Relaxed structures from a DFT study of atomic H adsorbed on Si-terminated NiSi2(111) precovered with 7.8 Cl per nm²

They can include metastable forms and reference structures, such as a clean host or a free molecule. Learned potentials proposed many of the starting structures, and made any amorphous part.

A slab (Cl9HNi36Si72), relaxed in rev-vdW-DF2 with the first 54 atoms held:
118
Lattice="11.5344 0 0 -5.7672 9.9891 0 0 0 27.5" pbc="T T F"
Si 0 2.22 6
Si 3.845 2.22 6
Si 7.69 2.22 6
Si -1.922 5.55 6
Si 1.922 5.55 6
Si 5.767 5.55 6
Si -3.845 8.879 6
Si 0 8.879 6
Si 3.845 8.879 6
Ni 1.922 1.11 6.785
Ni 5.767 1.11 6.785
Ni 9.612 1.11 6.785
Ni 0 4.44 6.785
Ni 3.845 4.44 6.785
Ni 7.69 4.44 6.785
Ni -1.922 7.769 6.785
Ni 1.922 7.769 6.785
Ni 5.767 7.769 6.785
Si 0 0 7.57
Si 3.845 0 7.57
Si 7.69 0 7.57
Si -1.922 3.33 7.57
Si 1.922 3.33 7.57
Si 5.767 3.33 7.57
Si -3.845 6.659 7.57
Si 0 6.659 7.57
Si 3.845 6.659 7.57
Si 1.922 1.11 9.139
Si 5.767 1.11 9.139
Si 9.612 1.11 9.139
Si 0 4.44 9.139
Si 3.845 4.44 9.139
Si 7.69 4.44 9.139
Si -1.922 7.769 9.139
Si 1.922 7.769 9.139
Si 5.767 7.769 9.139
Ni 0 0 9.924
Ni 3.845 0 9.924
Ni 7.69 0 9.924
Ni -1.922 3.33 9.924
Ni 1.922 3.33 9.924
Ni 5.767 3.33 9.924
Ni -3.845 6.659 9.924
Ni 0 6.659 9.924
Ni 3.845 6.659 9.924
Si 0 2.22 10.709
Si 3.845 2.22 10.709
Si 7.69 2.22 10.709
Si -1.922 5.55 10.709
Si 1.922 5.55 10.709
Si 5.767 5.55 10.709
Si -3.845 8.879 10.709
Si 0 8.879 10.709
Si 3.845 8.879 10.709
Si -1.895 3.314 12.296
Si 1.953 3.313 12.294
Si 5.795 3.31 12.3
Si -3.817 6.641 12.303
Si 0.028 6.645 12.288
Si 3.875 6.641 12.302
Si -5.739 9.985 12.314
Si -1.896 9.969 12.299
Si 1.953 9.97 12.299
Ni 3.874 2.199 13.029
Ni 7.721 2.201 13.028
Ni -1.885 5.531 13.024
Ni 1.946 5.53 13.019
Ni 5.797 5.525 13.033
Ni -3.813 8.858 13.037
Ni 0.03 8.862 13.02
Ni 3.872 8.858 13.036
Ni 0.03 2.233 13.06
Si 1.951 1.093 13.819
Si 5.797 1.089 13.822
Si 9.641 1.094 13.818
Si 3.867 4.422 13.818
Si 7.726 4.423 13.819
Si -1.887 7.748 13.842
Si 1.946 7.747 13.84
Si 5.796 7.747 13.829
Si 0.033 4.445 13.889
Si 1.986 5.521 15.448
Si 0.051 2.2 15.534
Si 3.903 2.174 15.503
Si 7.733 2.175 15.504
Si -1.889 5.524 15.454
Si 5.817 5.51 15.518
Si -3.783 8.834 15.525
Si 3.882 8.833 15.524
Si 0.049 8.851 15.47
Ni 1.974 1.07 16.062
Ni 5.819 1.067 16.07
Ni 9.663 1.071 16.061
Ni 3.89 4.401 16.063
Ni 7.745 4.401 16.065
Ni -1.847 7.711 16.102
Ni 1.948 7.709 16.099
Ni 5.817 7.728 16.075
Ni 0.051 4.439 16.187
Si 2.009 3.27 16.966
Si 5.816 3.292 16.969
Si 9.629 3.272 16.963
Si -3.795 6.62 16.979
Si 3.894 6.618 16.978
Si -5.717 9.944 16.954
Si -1.867 9.949 16.978
Si 1.969 9.947 16.974
Si 0.051 6.747 17.14
H 0.056 5.048 17.602
Cl 3.847 0.033 19.046
Cl 7.785 0.03 19.042
Cl -1.891 3.28 19.036
Cl 1.991 3.279 19.039
Cl 5.815 3.314 19.039
Cl -3.79 6.611 19.05
Cl 3.883 6.609 19.048
Cl -5.72 9.968 19.023
Cl 0.045 7 19.213

A slab (Cl9HNi36Si72), relaxed in rev-vdW-DF2 with the first 54 atoms held:
118
Lattice="11.5344 0 0 -5.7672 9.9891 0 0 0 27.5" pbc="T T F"
Si 0 2.22 6
Si 3.845 2.22 6
Si 7.69 2.22 6
Si -1.922 5.55 6
Si 1.922 5.55 6
Si 5.767 5.55 6
Si -3.845 8.879 6
Si 0 8.879 6
Si 3.845 8.879 6
Ni 1.922 1.11 6.785
Ni 5.767 1.11 6.785
Ni 9.612 1.11 6.785
Ni 0 4.44 6.785
Ni 3.845 4.44 6.785
Ni 7.69 4.44 6.785
Ni -1.922 7.769 6.785
Ni 1.922 7.769 6.785
Ni 5.767 7.769 6.785
Si 0 0 7.57
Si 3.845 0 7.57
Si 7.69 0 7.57
Si -1.922 3.33 7.57
Si 1.922 3.33 7.57
Si 5.767 3.33 7.57
Si -3.845 6.659 7.57
Si 0 6.659 7.57
Si 3.845 6.659 7.57
Si 1.922 1.11 9.139
Si 5.767 1.11 9.139
Si 9.612 1.11 9.139
Si 0 4.44 9.139
Si 3.845 4.44 9.139
Si 7.69 4.44 9.139
Si -1.922 7.769 9.139
Si 1.922 7.769 9.139
Si 5.767 7.769 9.139
Ni 0 0 9.924
Ni 3.845 0 9.924
Ni 7.69 0 9.924
Ni -1.922 3.33 9.924
Ni 1.922 3.33 9.924
Ni 5.767 3.33 9.924
Ni -3.845 6.659 9.924
Ni 0 6.659 9.924
Ni 3.845 6.659 9.924
Si 0 2.22 10.709
Si 3.845 2.22 10.709
Si 7.69 2.22 10.709
Si -1.922 5.55 10.709
Si 1.922 5.55 10.709
Si 5.767 5.55 10.709
Si -3.845 8.879 10.709
Si 0 8.879 10.709
Si 3.845 8.879 10.709
Si -1.888 3.311 12.299
Si 1.955 3.312 12.301
Si 5.801 3.314 12.3
Si -3.812 6.645 12.299
Si 0.029 6.641 12.288
Si 3.877 6.641 12.294
Si -5.747 9.966 12.314
Si -1.891 9.973 12.303
Si 1.951 9.972 12.296
Ni 0.034 2.206 13.036
Ni 3.884 2.205 13.033
Ni 7.724 2.201 13.028
Ni -1.89 5.53 13.02
Ni 1.953 5.537 13.018
Ni 5.802 5.534 13.03
Ni -3.807 8.861 13.037
Ni 0.037 8.855 13.024
Ni 3.851 8.845 13.06
Si 1.959 1.095 13.829
Si 5.803 1.085 13.819
Si 9.643 1.091 13.817
Si 0.035 4.429 13.84
Si 3.874 4.428 13.817
Si 7.726 4.423 13.822
Si -1.883 7.747 13.842
Si 5.8 7.752 13.819
Si 1.937 7.736 13.889
Si 1.986 5.506 15.447
Si 0.067 2.208 15.524
Si 3.913 2.194 15.519
Si 7.758 2.202 15.504
Si -1.865 5.519 15.469
Si 5.844 5.52 15.503
Si -3.766 8.846 15.525
Si 3.895 8.842 15.534
Si 0.047 8.86 15.454
Ni 1.992 1.085 16.074
Ni 5.837 1.078 16.065
Ni 9.68 1.083 16.061
Ni 0.074 4.445 16.099
Ni 3.909 4.418 16.062
Ni 7.762 4.414 16.07
Ni -1.826 7.73 16.102
Ni 5.836 7.742 16.062
Ni 1.958 7.723 16.186
Si 7.757 0.011 16.962
Si -1.854 3.308 16.973
Si 1.991 3.306 16.978
Si 5.833 3.304 16.968
Si -3.774 6.629 16.977
Si 3.949 6.612 16.965
Si -5.694 9.966 16.953
Si -1.855 9.964 16.979
Si -0.045 6.567 17.141
H 1.433 7.407 17.599
Cl 9.649 3.226 19.041
Cl 2 3.317 19.048
Cl 5.82 3.293 19.038
Cl 3.936 6.623 19.038
Cl 7.675 6.637 19.045
Cl -5.709 9.955 19.022
Cl -1.839 9.962 19.05
Cl 1.995 9.983 19.035
Cl -0.263 6.444 19.214

A slab (Cl9HNi36Si72), relaxed in rev-vdW-DF2 with the first 54 atoms held:
118
Lattice="11.5344 0 0 -5.7672 9.9891 0 0 0 27.5" pbc="T T F"
Si 0 2.22 6
Si 3.845 2.22 6
Si 7.69 2.22 6
Si -1.922 5.55 6
Si 1.922 5.55 6
Si 5.767 5.55 6
Si -3.845 8.879 6
Si 0 8.879 6
Si 3.845 8.879 6
Ni 1.922 1.11 6.785
Ni 5.767 1.11 6.785
Ni 9.612 1.11 6.785
Ni 0 4.44 6.785
Ni 3.845 4.44 6.785
Ni 7.69 4.44 6.785
Ni -1.922 7.769 6.785
Ni 1.922 7.769 6.785
Ni 5.767 7.769 6.785
Si 0 0 7.57
Si 3.845 0 7.57
Si 7.69 0 7.57
Si -1.922 3.33 7.57
Si 1.922 3.33 7.57
Si 5.767 3.33 7.57
Si -3.845 6.659 7.57
Si 0 6.659 7.57
Si 3.845 6.659 7.57
Si 1.922 1.11 9.139
Si 5.767 1.11 9.139
Si 9.612 1.11 9.139
Si 0 4.44 9.139
Si 3.845 4.44 9.139
Si 7.69 4.44 9.139
Si -1.922 7.769 9.139
Si 1.922 7.769 9.139
Si 5.767 7.769 9.139
Ni 0 0 9.924
Ni 3.845 0 9.924
Ni 7.69 0 9.924
Ni -1.922 3.33 9.924
Ni 1.922 3.33 9.924
Ni 5.767 3.33 9.924
Ni -3.845 6.659 9.924
Ni 0 6.659 9.924
Ni 3.845 6.659 9.924
Si 0 2.22 10.709
Si 3.845 2.22 10.709
Si 7.69 2.22 10.709
Si -1.922 5.55 10.709
Si 1.922 5.55 10.709
Si 5.767 5.55 10.709
Si -3.845 8.879 10.709
Si 0 8.879 10.709
Si 3.845 8.879 10.709
Si -1.89 3.319 12.298
Si 1.945 3.316 12.296
Si 5.792 3.31 12.301
Si -3.819 6.631 12.304
Si 0.025 6.637 12.282
Si 3.871 6.631 12.302
Si -5.741 9.986 12.313
Si -1.904 9.968 12.292
Si 1.955 9.968 12.293
Ni 3.868 2.2 13.031
Ni 7.723 2.203 13.031
Ni -1.881 5.531 13.037
Ni 1.936 5.53 13.032
Ni 5.794 5.517 13.042
Ni -3.818 8.848 13.026
Ni 3.871 8.85 13.027
Ni 0.028 8.863 12.992
Ni 0.028 2.237 13.08
Si 1.952 1.08 13.809
Si 5.795 1.091 13.82
Si 9.637 1.083 13.806
Si 3.849 4.425 13.829
Si 7.736 4.427 13.828
Si -1.889 7.745 13.845
Si 1.943 7.744 13.843
Si 5.793 7.741 13.828
Si 0.03 4.446 13.95
Si 0.043 8.87 15.354
Si 3.895 2.158 15.495
Si 7.728 2.159 15.496
Si -1.847 5.528 15.498
Si 1.935 5.526 15.492
Si 5.812 5.482 15.528
Si -3.788 8.803 15.506
Si 3.876 8.803 15.506
Si 0.046 2.152 15.561
Ni 1.977 1.022 16.046
Ni 9.65 1.023 16.042
Ni 5.812 1.051 16.078
Ni 3.875 4.389 16.066
Ni 7.75 4.39 16.067
Ni 1.922 7.749 16.108
Ni 5.812 7.698 16.074
Ni -1.832 7.751 16.11
Ni 0.048 4.329 16.247
Si 9.59 3.197 16.95
Si 5.812 9.905 16.944
Si 2.041 3.194 16.959
Si 5.81 3.276 16.962
Si -3.777 6.616 16.972
Si 3.863 6.614 16.972
Si 1.962 9.949 16.994
Si -1.872 9.952 17.002
Si 0.045 7.389 17.453
Cl 0.045 5.451 18.351
H 0.046 8.193 18.708
Cl 2.104 3.072 19.029
Cl 9.52 3.071 19.019
Cl 5.813 3.325 19.032
Cl -3.745 6.585 19.047
Cl 3.83 6.583 19.047
Cl -5.726 9.928 19.013
Cl 3.767 0.055 19.074
Cl 7.859 0.052 19.066

A slab (Cl9Ni36Si72), relaxed in rev-vdW-DF2 with the first 54 atoms held:
117
Lattice="11.5344 0 0 -5.7672 9.9891 0 0 0 27.5" pbc="T T F"
Si 0 2.22 6
Si 3.845 2.22 6
Si 7.69 2.22 6
Si -1.922 5.55 6
Si 1.922 5.55 6
Si 5.767 5.55 6
Si -3.845 8.879 6
Si 0 8.879 6
Si 3.845 8.879 6
Ni 1.922 1.11 6.785
Ni 5.767 1.11 6.785
Ni 9.612 1.11 6.785
Ni 0 4.44 6.785
Ni 3.845 4.44 6.785
Ni 7.69 4.44 6.785
Ni -1.922 7.769 6.785
Ni 1.922 7.769 6.785
Ni 5.767 7.769 6.785
Si 0 0 7.57
Si 3.845 0 7.57
Si 7.69 0 7.57
Si -1.922 3.33 7.57
Si 1.922 3.33 7.57
Si 5.767 3.33 7.57
Si -3.845 6.659 7.57
Si 0 6.659 7.57
Si 3.845 6.659 7.57
Si 1.922 1.11 9.139
Si 5.767 1.11 9.139
Si 9.612 1.11 9.139
Si 0 4.44 9.139
Si 3.845 4.44 9.139
Si 7.69 4.44 9.139
Si -1.922 7.769 9.139
Si 1.922 7.769 9.139
Si 5.767 7.769 9.139
Ni 0 0 9.924
Ni 3.845 0 9.924
Ni 7.69 0 9.924
Ni -1.922 3.33 9.924
Ni 1.922 3.33 9.924
Ni 5.767 3.33 9.924
Ni -3.845 6.659 9.924
Ni 0 6.659 9.924
Ni 3.845 6.659 9.924
Si 0 2.22 10.709
Si 3.845 2.22 10.709
Si 7.69 2.22 10.709
Si -1.922 5.55 10.709
Si 1.922 5.55 10.709
Si 5.767 5.55 10.709
Si -3.845 8.879 10.709
Si 0 8.879 10.709
Si 3.845 8.879 10.709
Si -1.895 3.314 12.302
Si 1.949 3.314 12.302
Si 5.794 3.314 12.302
Si -3.818 6.644 12.302
Si 0.027 6.644 12.302
Si 3.872 6.644 12.302
Si -5.74 9.974 12.303
Si -1.895 9.974 12.302
Si 1.95 9.974 12.302
Ni 0.028 2.204 13.029
Ni 3.873 2.204 13.029
Ni 7.718 2.204 13.029
Ni -1.894 5.534 13.029
Ni 1.951 5.534 13.029
Ni 5.796 5.533 13.029
Ni -3.816 8.863 13.029
Ni 0.029 8.863 13.029
Ni 3.874 8.863 13.029
Si 1.951 1.094 13.825
Si 5.795 1.094 13.825
Si 9.64 1.094 13.825
Si 0.028 4.424 13.825
Si 3.873 4.424 13.825
Si 7.718 4.424 13.824
Si -1.894 7.754 13.825
Si 1.951 7.754 13.825
Si 5.796 7.754 13.825
Si 0.049 2.191 15.514
Si 3.894 2.191 15.514
Si 7.739 2.191 15.514
Si -1.874 5.52 15.514
Si 1.972 5.521 15.514
Si 5.816 5.52 15.514
Si -3.795 8.85 15.514
Si 0.05 8.85 15.514
Si 3.895 8.851 15.514
Ni 1.973 1.08 16.07
Ni 5.817 1.08 16.07
Ni 9.662 1.081 16.071
Ni 0.05 4.41 16.071
Ni 3.895 4.41 16.07
Ni 7.739 4.41 16.07
Ni -1.871 7.739 16.071
Ni 1.974 7.74 16.071
Ni 5.818 7.739 16.071
Si -1.872 3.301 16.972
Si 1.973 3.3 16.972
Si 5.817 3.3 16.972
Si -3.794 6.63 16.972
Si 0.052 6.63 16.972
Si 3.896 6.63 16.972
Si -5.717 9.96 16.972
Si -1.872 9.959 16.972
Si 1.973 9.96 16.972
Cl -1.874 3.303 19.042
Cl 1.97 3.301 19.042
Cl 5.815 3.301 19.042
Cl -3.796 6.631 19.042
Cl 0.053 6.634 19.042
Cl 3.893 6.631 19.043
Cl -5.72 9.96 19.042
Cl -1.875 9.961 19.042
Cl 1.97 9.961 19.042
